compound; system; theory; remark; result
m-hafnia; P_O center, O site with Hf coordination number 3 and average bond distance 2.08 Å, supercell moment 1 μB for charge 0, 0 μB for charge -1; HSE06; "one charge is never the lowest (negative U); the host also self-traps holes; from an extrapolated curve; such barriers missed their lab check, and real ones can be far lower"; classical barrier for hole capture at charge state -1 (configuration-coordinate diagram) 1.80 eV
silicon-I; Mn_i center, net magnetization 4 μB (q = +1), 3 μB (q = 0); DD-r²SCAN; "from an extrapolated curve; such barriers missed their lab check, and real ones can be far lower"; "classical electron capture barrier at charge +1 from the configuration coordinate diagram 0.23 eV; classical barrier for hole capture at charge state 0 (configuration-coordinate diagram) 2.01 eV"